Calculated properties

Task: estimate the r2SCAN meta-GGA result for Cr3Rh4Ge (I4/mmm).
Answer: mean Bader charge (Cr) 0.89 e, mean Bader charge (Rh) -0.72 e and mean Bader charge (Ge) 0.18 e

Task: estimate the r2SCAN meta-GGA result for Sr2Rh5Cu5 (Pmmm).
Answer: mean Bader charge (Sr) 1.38 e, mean Bader charge (Rh) -0.50 e and mean Bader charge (Cu) -0.05 e

Q: What does r2SCAN meta-GGA give for Y₃Mg (No. 123)?
A: The mean Bader charge (Y) is 0.36 e and the mean Bader charge (Mg) is -1.01 e.

Task: estimate the r2SCAN meta-GGA result for Er₆Zn₂₃ (No. 225).
Answer: mean Bader charge (Er) 1.37 e and mean Bader charge (Zn) -0.35 e

Q: What does r2SCAN meta-GGA give for Ba4SrAl5Sn (P-6m2)?
A: The mean Bader charge (Ba) is 1.07 e, the mean Bader charge (Sr) is 1.29 e, the mean Bader charge (Al) is -0.66 e and the mean Bader charge (Sn) is -2.25 e.

Q: What does r2SCAN+rVV10 give for C10H19NO6 (P1)?
A: The mean Bader charge (C) is 0.51 e, the mean Bader charge (H) is 0.16 e, the mean Bader charge (O) is -1.16 e and the mean Bader charge (N) is -1.11 e.

Task: estimate the r2SCAN meta-GGA result for Ni5Cu2Al (I4/mmm).
Answer: mean Bader charge (Ni) -0.42 e, mean Bader charge (Cu) 0.02 e and mean Bader charge (Al) 2.06 e

Q: What does r2SCAN meta-GGA give for Y3Rh2 (P-3m1)?
A: The mean Bader charge (Y) is 1.49 e and the mean Bader charge (Rh) is -2.24 e.